Computed values

When Mg$_{i}$ in orthorhombic CaF$_2$ is calculated with the study of a defect (r2SCAN, against HSE06's band edges), the defect's formation energy in mid-gap, under the growth that favours it is 0.14 eV and the interstitial's formation energy in mid-gap, from its element is 0.14 eV.